Simulation summary

Formula, Space group, Case, Method, Remark, Result
lead hydroxyiodide, "Pnma, #62", Cl on the O site (ClO), r2SCAN with HSE06 band edges, -, charge-state transition level (+1/−1) referenced to the VBM 2.12 eV; charge-state transition level (+1/−1) under the CBM 1.56 eV
cesium selenocyanate, "Pnma, #62", "(100) surface, outermost layer Se, subsurface CsC, from the bulk band edges", r2SCAN+rVV10, -, EA 1.34 eV
CuAu-I ordered GaInAs₂, -, "C on the As site paired with C on the As site (CAs–CAs), long-range-ordered alloy", HSE, shallow levels aren't counted, maximum stable charge 2 e; minimum stable defect charge q -2 e
α-Si3N4, P31c, "O on N's site, site 6c at 0.0 0.69 0.04", r2SCAN with HSE06 band edges, -, "E_ZPL (hole capture, initial charge -1) 3.89 eV; reorganization energy for hole capture by the q = -1 defect 1.37 eV; average phonon energy for hole capture in charge state -1 83 meV; HR factor S, lower limit (h⁺ capture, charge state -1) 16.5; classical activation barrier to radiationless hole capture at a centre of charge -1 1.17 eV; PL peak position for radiative hole capture by the -1 charge state 2.53 eV"
zinc metavanadate, "Pbcn, #60", vanadium vacancy (Vac_V), r2SCAN with HSE06 band edges, -, number of unpaired electrons (q = -5) 0.00
3C-silicon carbide, "F4̄3m, #216", "vacancy-assisted diffusion of substitutional Sn on Si sites, charge state -1, unpaired electrons: 1", r²SCAN, "The final single points moved r2SCAN's barrier by -0.13 eV, so it depends on the k-points, or on which electronic state a run finds; At the lowest form or the saddle a carrier is only weakly bound, and spreads over much of the supercell", migration energy (Em) for three-dimensional transport 4.14 eV; highest transition state energy for dopant hopping 3.24 eV
monoclinic Nb₆C₅, -, dilute limit of Ga doping, r²SCAN, it replaces C; with a chemical potential of -1.19 eV for the replaced atom, enthalpy of solution from the pure element 2.53 eV
Sr0.905Ba0.095TiO3, Pm-3m, random alloy, HSE, -, computed bandgap energy 3.54 eV
4H-tin disulfide, -, "S self-interstitial (Sᵢ), in the growth environment that most promotes this defect", r2SCAN+rVV10 with HSE06 band edges, further charges may be stable, E_form (EF at midgap) 1.20 eV
cadmium telluride, -, "Pd diffusing interstitially, charge state 0", HSE, -, migration energy (Em) for three-dimensional transport 0.34 eV
chalcopyrite BeSiAs₂, "I4̄2d, #122", "Si on the As site (SiAs), in the growth environment that most promotes this defect", r2SCAN with HSE06 band edges, -, E_form (EF at midgap) 0.89 eV
CuYSe₂, "C2/m, #12", "(100) surface, outermost layer Cu, subsurface Se", r²SCAN, -, E_surf 0.26 J/m2
InGeTe₃, "P3̄1m, #162", "H at an interstitial site (Hᵢ), in the growth environment that most promotes this defect", r2SCAN+rVV10 with HSE06 band edges, -, E_form (EF at midgap) 1.31 eV
AgSnO₅As, "C2/c, #15", "O vacancy (VO), 8f position, fractional coordinates 0.1, 0.21, 0.62, with the compound's decomposition products as reservoirs", r2SCAN with HSE06 band edges, further charges may be stable, formation energy at the VBM for charge state 0 1.45 eV
LiYSiO4, P21/c, "(001) surface, ending in O over O and Li", r²SCAN, -, out-of-plane displacement of outer oxygen atoms (positive away from the slab centre) -0.19 Å
rutile tin dioxide, "P4₂/mnm, #136", In on the Sn site paired with Al on the Sn site (InSn–AlSn), HSE, -, E_bind (energy cost of separating the pair) for Al_Sn⁰ + In_Sn⁰ -> (Al_Sn-In_Sn)⁰ 0.61 eV; E_bind (energy cost of separating the pair) for Al_Sn⁰ + In_Sn⁻¹ -> (Al_Sn-In_Sn)⁻¹ 0.34 eV; E_bind (energy cost of separating the pair) for Al_Sn⁻¹ + In_Sn⁻¹ -> (Al_Sn-In_Sn)⁻² -0.33 eV